DFT results

| compound | space group | system | method | remark | result |
|---|---|---|---|---|---|
| NiSnSb | #31 | - | MACE-MPA-0 (machine-learned potential) | doubtful: it relaxed to a cell whose proportions differ from the given one's by over 8%; without LO-TO splitting | ω_max(Γ) 229 cm⁻¹ |
| (001) CaNi₄Si₆ surface | #121 | 12.6 Å film | r2SCAN meta-GGA | - | mean NN distance 2.279 Å; vertical distance between the film's topmost and bottommost nuclei 11.89 Å; shortest interatomic distance 2.151 Å |